According to TM, a sheet of InSbSe3 (Cmc21, orthorhombic) (1 ML) has an IP of 5.2 eV.

According to LDA, a KBH4(100) slab (P42/nmc, tetragonal) (thickness t = 7.0 Å) has an IP of 6.5 eV.

According to r²SCAN, a ULi2Br6(110) slab (C2/m, monoclinic) (thickness t = 11.3 Å) has an IP of 6.3 eV.

According to HSE, a ScLuLa2O6(11-20) slab (P3m1, trigonal) (thickness t = 7.4 Å) has an IP of 5.0 eV.